an adlayer of NO on N-terminated ε-TaN(10-11), 1.12 nm² cell by optB88-vdW//rev-vdW-DF2 (remark: not checked against measurements; the surface itself rearranges; at best metastable in rev-vdW-DF2) -> average adsorption energy per adsorbate at a coverage of 6.3 nm⁻² (negative if bound) -3.02 eV